## diamond cubic silicon (Fd3̄m, cubic), complex of an interstitial Ni atom and a Zn substitutional, charge -1, spin 1/2, about Cs symmetry, nucleus: Si with 4 Si at 2.33 to 2.45 Å and 1 Ni at 2.34 Å, 2.34 Å from the atom with the most spin, mean of 2 alike
PBEsol on HSE06 geometries results
remark: the isotropic part lacks core polarization
²⁹Si isotropic hyperfine coupling constant: 7.96 MHz
b(²⁹Si) (A∥ = a + 2b): 0.67 MHz

## alpha-quartz germania (P3₁21, trigonal), complex of F incorporated on the O sublattice and Al incorporated on the Ge sublattice, charge -1, spin 1/2, about C1 symmetry, nucleus: F with 1 Al at 1.73 Å, part of the defect, 2.29 Å from the atom with the most spin
DD-PBE0 on HSE06 geometries results
remark: this charge is never the stable one
isotropic ¹⁹F hyperfine coupling constant: 848 MHz
anisotropic ¹⁹F hyperfine constant b (A∥ = a + 2b): 178 MHz
Voronoi spin population of the atom: 0.120 electrons

## amorphous InGaZnO₄ with a surface OH density of 6.9 nm⁻², band of the skeletal bend at Al bonded to two Cl and two O (mixed with the Al-Cl stretch of Cl bonded to Al and In; Zn-O stretch of O bonded to Al and two Zn; one mode per cell) at the reacting site before the step O-AlCl2* + H2O → O-AlCl(OH)* + HCl (earlier: AlCl3 monomer binds at O-H and loses Cl as HCl), slab model with a cell area of 1.2 nm²
r²SCAN+rVV10 results
remark: such values missed their lab check in r2SCAN+rVV10; one small patch, and a learned potential made the glass; less sure, as it couples to atoms that were held
wave number (harmonic): 447 cm-1
harmonic frequency with H replaced by D: 444 cm-1

## In-Ga-Zn oxide (amorphous, 2:1:3 metal atomic ratio), O atom (bonded to 3 In and 1 Zn; 2.69 Å from the defect) at interstitial H (charge -1; as H on metal; nearest metals Zn at 1.7 Å, Zn at 1.7 Å, Zn at 2.5 Å, Zn at 2.7 Å and In at 3.0 Å)
DFT (r2SCAN) results
remark: not checked against measurements; a learned potential made the glass; usually not the lowest form at this charge; includes a lasting rearrangement of the glass; without the cell's charged background, about 0.2 eV higher per unit of positive charge; with the core hole its sign may differ
initial-state oxygen 1s core-electron binding energy minus its mean value in the film without defects: -0.25 eV
O 1s binding energy shift in the initial-state approximation, relative to the same atom without the defect: 0.10 eV

## 4H-SiC (P63mc) doped with sulfur to 3.0×10²¹ cm⁻³ (6.25% of the carbon sites), uncharged dopants in a regular array, each on a hexagonal site next to 4 silicon atoms, r2SCAN lattice as before doping, 3m symmetry at the dopant, SOC ignored
HSE06 on r²SCAN geometries results
remark: not checked against measurements; the structure may be peculiar to so small a cell; another form is close in energy, and other methods may prefer it
computed bandgap from the top of the filled bands to the bottom of the empty bands in the doped cell, on the sampled k-mesh: 0.897 eV

## Si–Br bond scission by HF₂⁻(aq) in the Si(SiH₃)₃–Br cluster representing a halogen-etched Si surface, 1 M etchant, 6 more waters treated explicitly, associative channel
LC-ωPBE-D3(BJ)/SMD//B3LYP-D4 results
remark: this method missed its lab check; the change with temperature is unreliable
per-bond log10 TST rate (rate in s⁻¹) for 1 M etchant at T = 80 °C: 7.2

## interstitial Ga near the interface of amorphous Al2O3 on amorphous InGaZn4O7, 4.7 Å into the amorphous Al2O3 from interface 1, bonded to 5 O at charge +3, bonded to 1 Al + 2 O at charge +1
hybrid DFT (HSE06) results
remark: one site in one model; one charge is only metastable; not converged with the cell's size; this method missed its lab check; includes rebonding
vertical transition level relative to the a-InGaZn₄O₇ valence band maximum, q = +2 → +3: 0.28 eV
reorganisation energy released in charge state +3 after vertical charge transition from +2: 3.29 eV
ΔQ between the relaxed geometries of charge states +3 and +2: 21.5 amu^½ Å

## SiH₂Cl₂ + PH₃ → PH₂SiH₂Cl + HCl (gas-phase protonolysis)
PBE0-D3(BJ)//ωB97X-D3(BJ) results
remark: the same calculation in ωB97M-V missed its lab check on activation energies
activation enthalpy at 298 K relative to the separated reactants on the singlet surface: 124.9 kJ mol⁻¹

## pristine monoclinic HfO₂(1̄11), Cl atom (bonded to Mo, and to Hf of the surface; Cl-Mo 2.69 Å, Cl-surface Hf 2.54 Å) of intact adsorbed MoOCl4, adsorbed at a surface density of 0.76 × 10¹⁴ per cm²
r²SCAN+rVV10 results
height along the surface normal, measured from the adsorbate-free slab's topmost heavy atom: 1.6 Å

## diffusion of the interstitial O along the (111) twin boundary in MnP-type NiSi
DFT (r2SCAN) results
remark: not checked against measurements; some host atoms leave their sites in the lowest form
lowest-direction migration energy relative to bulk: 1.51 eV
migration barrier in the easiest direction minus the bulk's, plus the segregation energy: -0.46 eV

## Mn diffusion along the coherent interface of Cu(111) with two sheets of h-BN, periodic interface cell with 1:1 surface cells, 0° between the lattices, BN strain 0.7% × 0.7%
rev-vdW-DF2 results
remark: the same calculation in r2SCAN missed its lab check; an idealized interface
E_seg relative to the most stable bulk Cu site (negative = bound): 0.00 eV

## interstitial Si near the interface of SiO2 on Si(001) (model 3), interface 1, 4.2 Å into a-SiO₂, charge +2: bonded to 4 O, charge 0: bonded to 3 O + 1 Si
HISS results
remark: one site in one model; the defect moves or rebonds away from this site; the same calculation in HSE06 missed its lab check
ε(+1/0) − E_VBM, Si: 0.30 eV

## cubic yttria (Ia3̄, cubic), Co incorporated on the Y sublattice, on Y bonded to 6 O at 2.28 Å on average, magnetization 5 μB per cell at charge +3 and 6 μB per cell at charge +2
DD-r²SCAN results
remark: the same atoms are lower as another defect; may be a broken-symmetry spin state; the spin is unsure; a lower electronic state was found; such values missed their lab check
photoluminescence linewidth at 0 K for recombination of a conduction-band electron with the defect in charge state +3: 0.56 eV

## reactant complex of the gas-phase ligand exchange Hf(N(CH3)2)4 + AlH(CH3)2 → HfH(N(CH3)2)3 + Al(N(CH3)2)(CH3)2, calculated as a singlet
PBE0-D3(BJ)//ωB97X-D3(BJ) results
remark: not checked against measurements
H − H(separated reactants) at 298 K: -117.7 kJ mol⁻¹

## WF₆ on chlorinated α-Al₂O₃(0001) exposing 5.1 terminal Cl and 5.1 bridging OH per 100 Å², molecular adsorbate, areal density 0.73 nm⁻²
ωB97M-V//r²SCAN+rVV10 results
remark: not checked against measurements; at best metastable, as a reacted form is lower in r2SCAN+rVV10
ΔE_ads (negative means binding): -0.25 eV

## In-Ga-Zn oxide (amorphous, 5:1:3 metal atomic ratio), O atom (bonded to 3 In and 1 Zn; 3.69 Å from the defect) at an O vacancy (charge 0; the missing O was bonded to 4 In; nearest metals In at 1.8 Å, In at 1.9 Å, In at 1.9 Å, In at 3.6 Å and In at 3.7 Å)
LAK on r²SCAN geometries results
remark: such values missed their lab check; a learned potential made the glass
¹⁷O quadrupole coupling constant (C_Q): 0.93 MHz

## reaction of MoF₅ with SiHCl₃ to form Mo(SiCl₃)F₄ and HF in the gas phase
ωB97M-V//ωB97X-D3(BJ) results
remark: not checked against measurements
heat of reaction ΔH at 298 K: 75.9 kJ mol⁻¹
ΔrG(100 °C, 1 bar): 84.7 kJ mol⁻¹
ΔrG(200 °C, 1 bar): 87.6 kJ mol⁻¹
ΔrG(300 °C, 1 bar): 90.5 kJ mol⁻¹
ΔrG(400 °C, 1 bar): 93.4 kJ mol⁻¹

## NH₂* on hfac-precovered Ir(211) (1.6 hfac/nm²), 1.82 nm² cell, hfac: hexafluoroacetylacetonate
rev-vdW-DF2 results
remark: this method missed its lab check on clean surfaces
formation energy referenced to gas-phase NH₃ and H₂: -1.38 eV

## rhodium (100) surface, bare before adsorption, with 10.5 × 10¹⁴ F atoms/cm² adsorbed, reaction HF(g) → F(surface) + 1/2 H2(g), in-plane supercell area: 1.15 nm2
r²SCAN+rVV10 results
remark: this method missed its lab check; its electronic state is in doubt
cumulative average reaction energy up to this coverage, starting from zero: -0.13 eV

## reaction AlH(iPr-amd)* → AlH* + iPr-amd* on Al/Cu-terminated θ-CuAl2(101), iPr-amd: N,N'-diisopropylacetamidinate
harmonic transition-state theory on rev-vdW-DF2 results
remark: this method missed its lab check on barriers
log10 of the forward rate constant in s⁻¹ at 200 °C: 3.2
log10 of the forward rate constant in s⁻¹ at 300 °C: 4.7
log10 of the forward rate constant in s⁻¹ at 400 °C: 5.7
log10(k_rev/s⁻¹) at 300 °C, per site at unit coverages: 8.0

## α-cristobalite SiO2(101) with 4.9 single silanols per nm², surface O atom (bonded to H and Si, and to Ga of the adsorbate; level with the adsorbate-free surface's top heavy atom) beside the adsorbed product of the step O-GaEt2* → O-Ga(CH2CH2)* + C2H6 (earlier: GaEt3 binds at O-H and loses Et as C2H6), coverage 0.61 per nm²
r²SCAN ΔSCF on r²SCAN+rVV10 geometries results
remark: its lab check passed, but had no case like this; the product may have lower forms
O 1s BE (vs. E_vac of the adsorbate-free surface, one-point calibration to experiment): 539.69 eV
O 1s core-level shift with respect to the substrate line: 1.71 eV
initial-state component of the O 1s binding energy shift with respect to the substrate line: 1.58 eV
core-hole screening contribution to the O 1s BE shift relative to the substrate signal: 0.13 eV

## In-Ga-Zn oxide (amorphous, 1:3:2 metal atomic ratio), Ga atom (bonded to 5 O; 3.63 Å from the defect) at interstitial H (charge -1; as a hydroxyl; nearest metals Ga at 2.3 Å, Zn at 2.5 Å, Zn at 3.0 Å, In at 3.2 Å and Zn at 3.4 Å)
HSE06 on r²SCAN geometries results
remark: such values missed their lab check; a learned potential made the glass; metals trap two of the electrons, and in HSE06 such forms are almost never as stable as charge +1
⁷¹Ga quadrupolar coupling constant C_Q: -20.9 MHz

## bare bixbyite In2O3(111), ligand transfer O* + NbF5 → O-NbF4* + F*, which hands F to a top In atom (originally bonded to 5 O), 1.78 nm² cell
rev-vdW-DF2//r²SCAN+rVV10 results
remark: not checked against measurements; a halogen has also taken the site of a surface O
reaction energy relative to the separated reactants, at the most favorable site found: -1.52 eV

## zero-bias MIM junction of FE Hf₀.₅Zr₀.₅O₂(111) (Pca2_1) with Ru(0001) on both sides, 6 cation planes thick, ordered alloy, hcp Ru strained to fit the film, abrupt single-domain model, polarization counted from cubic fluorite, with Mo in place of all the outermost cations and 1 O added for each outermost cation at its top interface, at the top electrode
LDA on r²SCAN+rVV10 geometries results
remark: the same calculation in r2SCAN+rVV10 missed its lab check; rough, as the potential in the film isn't linear; includes any change in the interface's bonding
ferroelectric modulation of the electron barrier height (polarisation away from minus towards the electrode): 0.18 eV

## amorphous indium-zinc oxide (2:1 In:Zn), O atom (neighbours Zn at 2.04 Å (which has 4 O), In at 2.17 Å (5 O), In at 2.18 Å (5 O), In at 2.50 Å (5 O); 2.21 Å from the defect) at an O vacancy (charge +2; the missing O was bonded to 3 In and 1 Zn; nearest metals Zn at 2.1 Å, In at 2.4 Å, In at 2.5 Å, In at 3.0 Å and Zn at 3.7 Å)
r²SCAN with a full core hole results
remark: such values missed their lab check; a learned potential made the glass; includes a lasting rearrangement of the glass
O K-edge absorption onset shift relative to the same atom without the defect: -0.01 eV
O K-edge absorption centroid shift relative to the same atom without the defect: -0.13 eV

## 4H-SiC(000-1), with one H on each top C atom, after adsorbing 6.1 O per nm², 0.98 nm² cell
r²SCAN+rVV10 results
remark: a rebuilt layer, which a real surface needn't reach; on the hexagonally stacked one of this polytype's two terraces; this coverage is unstable against its neighbours, or a lower structure was missed
Q_Bader (mean, before modification) of surface Si that ends up bonded to 1 added O: 2.91 e
mean QTAIM (Bader) atomic charge of surface Si in the modified surface, 1 added O attached: 2.99 e
pre-modification average Si–C back-bond distance (bonds that remain unbroken) at surface Si sites that bind 1 added O: 1.879 Å
average length of the unbroken Si–C back bonds after surface modification, for surface Si atoms with 1 added O attached: 1.863 Å

## gaseous Co(CO)2(NO)(thf)⁻, doublet, in loosely held pieces, anion of: dicarbonyl(nitrosyl)(tetrahydrofuran)cobalt
ωB97X-D3(BJ) results
zero-point energy EZP: 3.844 eV

## Si₃H₈(a) → SiH₃SiHSiH₃(a) + H(a) on Si-terminated NbSi₂(101̄2) predosed to a coverage of 9.1 Cl atoms/nm², periodic surface cell of 1.53 square nanometres
optB88-vdW//rev-vdW-DF2 results
remark: the same calculation in rev-vdW-DF2 missed its lab check on clean surfaces' barriers; the surface itself rearranges; an adsorbed state may be short-lived; it may split as it lands; the layer has a lower arrangement that the search missed; the barrier may be too high, as the path starts above the reactants' lowest state; the layer rearranges into a higher form than its reference, and a lower one may exist; the search may have missed a lower arrangement of the layer; may include a further rebuilding of the surface
activation energy from the adsorbed reactant: 2.41 eV

## amorphous In-Ga oxide (In:Ga = 1:1), O atom (bonded to 2 In and 1 Ga; 3.70 Å from the defect) at an O vacancy holding one H (charge +1; as H on metal; the missing O was bonded to 1 In and 2 Ga; nearest metals Ga at 1.6 Å, In at 2.1 Å, Ga at 2.1 Å, In at 3.5 Å and Ga at 3.7 Å)
HSE06 on r²SCAN geometries results
remark: such values missed their lab check; a learned potential made the glass
¹⁷O quadrupole coupling constant (C_Q): 4.38 MHz

## pristine wurtzite ZnO(101̄0), F atom (in ClF2; bonded to Cl, and to Zn of the surface) of reacted ClF3 (split into ClF2 (on O and Zn) and F (on Zn)), adsorbed at a surface density of 0.75 × 10¹⁴ per cm²
PBEsol ΔSCF on r²SCAN+rVV10 geometries results
remark: its lab check passed, but had no case like this; other products may be lower; less sure, as electrons probably drifted into a level that the hole pulls down
F 1s BE (vs. E_vac of the adsorbate-free surface, one-point calibration to experiment): 689.79 eV

## reaction Ni(CH2CHCH2)(Cp)* → Ni(cyclo[CCHCHCHCH])(CH2CHCH2)* + H* on Si-terminated NiSi2(111) precovered with 15.6 Ni per nm², periodic surface cell of 1.15 square nanometres
r²SCAN+rVV10//rev-vdW-DF2 results
remark: the same calculation in rev-vdW-DF2 missed its lab check on clean surfaces' barriers
activation energy from the adsorbed reactant: 1.04 eV
ETS − E(gas-phase reactant): -1.78 eV

## amorphous In-Ga oxide (In:Ga = 3:1), O atom (bonded to 2 In and 2 Ga; 3.84 Å from the defect) at interstitial H (charge -1; as H on metal; nearest metals Ga at 1.7 Å, In at 2.0 Å, Ga at 2.6 Å, In at 3.6 Å and Ga at 3.7 Å)
DFT (r2SCAN) results
remark: not checked against measurements; a learned potential made the glass; usually not the lowest form at this charge; without the cell's charged background, about 0.2 eV higher per unit of positive charge; with the core hole its sign may differ
initial-state oxygen 1s core-electron binding energy minus its mean value in the film without defects: 0.27 eV
O 1s binding energy shift in the initial-state approximation, relative to the same atom without the defect: -0.12 eV